Computed values

RuIrAg3Al5 [Cm], on the lattice of RuIrCu3Al5 by r²SCAN -> average nearest-neighbour interatomic distance 2.462 Å, mean first-shell distance at the Ag site 2.615 Å
NbGeC2 [P3m1], +2% biaxial strain in the (0001) plane by DFT-LDA -> D(E) averaged from about 0.4 eV below to about 0.4 eV above EF 0.322 states/eV per atom, E_strain 10.57 meV per atom, direction-averaged in-plane stress σip (positive for tension) 7.258 GPa